When SrCaGa2Si2 (space group P63/mmc) is calculated with r2SCAN, the occupation n_4s per Ga atom is 1.2, the normalized first moment of the occupied Ga 4s projected density of states about EF is -7.51 eV, the occupation n_4p per Ga atom is 2.6, the normalized first moment of the occupied Ga 4p projected density of states about EF is -3.47 eV, the occupation n_3p per Si atom is 3.3 and the normalized first moment of the occupied Si 3p projected density of states about EF is -3.08 eV.